orthorhombic SnCo2Zr2 (No. 65), (110)-oriented surface, thickness t = 11.2 Å; LDA; electron work function 3.9 eV
monoclinic AlSb (No. 8), (010)-oriented surface, thickness t = 4.8 Å; WC; electron work function 3.7 eV [observed: AlSb (zincblende, F-43m): work function = 4.86 eV]